Calculations on near-interfacial O_i defect in an a-HfO<sub>2</sub>/a-In<sub>2</sub>O<sub>3</sub> stack (interface 1, depth 2.5 Å into a-HfO<sub>2</sub>, CN(Hf) = 2 and CN(O) = 1 for charge +2, CN(Hf) = 3 for charge -2) with HSE06 hybrid DFT (remark: one site in one model; a metastable level; includes a wider rearrangement of the stack; the defect moves or rebonds away from this site; not converged with the cell's size; its depth differs with its charge; this method missed its lab check) yield a Fermi level above the amorphous In<sub>2</sub>O<sub>3</sub> VBM at which charge states -1 and -2 have equal formation energy of 0.13 eV, an E<sub>CBM</sub>(a-In<sub>2</sub>O<sub>3</sub>) − ε(-1/-2) of 1.90 eV, a Fermi level above the amorphous HfO<sub>2</sub> VBM at which charge states -1 and -2 have equal formation energy of 0.41 eV and an E<sub>CBM</sub>(a-HfO<sub>2</sub>) − ε(-1/-2) of 5.14 eV.